DFT results

NaBaFe4As4 (Cmmm) was studied in r2SCAN meta-GGA, where its net spin moment equals 0.00 μB/atom. Within harmonic phonons (r2SCAN+U, with PBEsol+U's Born charges), GaCrO3 (C2/c) (element: Ga) is found to have a lowest optical phonon frequency at Γ from r2SCAN+U (negative if imaginary) of 115 1/cm, a highest zone-centre mode frequency from r²SCAN+U, neglecting LO–TO splitting of 758 1/cm, a lowest vibrational frequency among modes that double the unit cell (r2SCAN with Hubbard U, negative for an unstable mode) of 82 1/cm, a lowest phonon frequency ω_min in r2SCAN+U (negative if imaginary, otherwise set to 0) of 0 1/cm, an upper limit of the r²SCAN+U phonon spectrum of 788 1/cm and a r²SCAN+U mean phonon frequency ⟨ω⟩ of 414 1/cm. Within r2SCAN+U, BaV8O16 (P-1) is found to have a formation energy from the elements of -2.60 eV atom⁻¹. BiSe4S (P2/m) was studied in rev-vdW-DF2, where its calculated bandgap energy equals 0.00 eV. Li4SrAl (Cmcm) was studied in r2SCAN meta-GGA, where its net spin moment equals 0.00 μB/atom. Within HSE06+D3, Cu2ZnIn2S5 (C222) is found to have a net spin moment of 0.00 μB/atom. Within HSE06 hybrid DFT, GeAs4Te7 (P-3m1) is found to have a calculated bandgap energy of 0.54 eV. Within r2SCAN meta-GGA, Sr2Ir2Ge (Immm) is found to have a ρ_calc of 9.30 g/cm3, an energy relative to competing phases of 86 meV per atom, a cohesive energy of 4.82 eV atom⁻¹ and a density of states at the Fermi energy of 0.64 per eV per atom. Within r2SCAN meta-GGA, CsCr2Se4 (P2/m) is found to have a ρ_calc of 4.65 g/cm3, an energy relative to competing phases of 28 meV per atom, a cohesive energy of 3.49 eV atom⁻¹ and a density of states at the Fermi energy of 0.35 per eV per atom. Zr9Re4P (P63/mmc) was studied in r2SCAN meta-GGA, where its formation energy from the elements equals -0.45 eV atom⁻¹. Within linear response in r2SCAN, La4P2Br3 (P-3m1) is found to have a total EPC strength of 0.39. Er5Al (C2/m) was studied in r2SCAN+rVV10 (remark: 4f moments left out), where its net spin moment equals 0.00 μB/atom.